monoclinic ordered Ga0.75Al0.25P0.5As0.5 in Pm, monoclinic by PBE → computed minimum vertical band gap 1.118 eV
cubic TiAlSnLaO6 in F-43m, cubic, +1% uniaxial strain along [111] by PBE → cell parameter a 7.766 Å, ρ_calc 6.076 g cm⁻³
trigonal GaBAsSb in P3m1, trigonal by PET-MAD-S 1.6 (machine-learned potential) (remark: doubtful: it relaxed to a cell whose proportions differ from the given one's by over 8%) → cell volume per atom 21.1 Å³ per atom
rhombohedral HfLi8O6 in R-3, rhombohedral, at 3 GPa by HSE06@PBE → computed minimum vertical band gap 7.676 eV